Calculated properties

Calculations on strontium zinc niobate (Sr$_{3}$ZnNb$_{2}$O$_{9}$) in P-3m1 with GGA-PBE yield a crystal density of 5.487 g cm⁻³, a mean NN distance of 2.148 Å, a lattice parameter along the a axis of 5.719 Å, a lattice constant c of 7.031 Å and a mean Zn-site bond distance (CN = 6) of 2.084 Å. In the lab, it shows a density of 5.667 g/cm³ (1:2 ordered hexagonal perovskite, theoretical density from lattice parameters) and a = 5.658, c = 6.929 Å (hexagonal perovskite, ceramic, 298 K).
Calculations on NaLaAu4O8 in I-4 with PBE+D3 yield a conduction-band effective mass of 2.52 m0.